When the gas-phase dissociative ionization e⁻ + W(CO)4(SMe2) → W(CO)3(SMe2)⁺ + CO + 2 e⁻ is calculated with ωB97M-V//ωB97X-D3(BJ) (remark: not checked against measurements; far from the other functionals), the thermodynamic threshold (T = 0 K) is 8.76 eV.

We ran r²SCAN on Sn on Si's site next to interstitial H in diamond cubic Si in Fd-3m (charge +1, Cs symmetry, local vibrational mode: the highest of 2, mainly a stretch of Si-H) (remark: rough, as the stretch pulls hard on its neighbours) and found that its H→D isotope shift of the defect's harmonic vibrational frequency is -619.8 cm^-1 and its harmonic frequency ratio r = ω(H)/ω(D) for deuterium substitution of the defect's hydrogen is 1.403.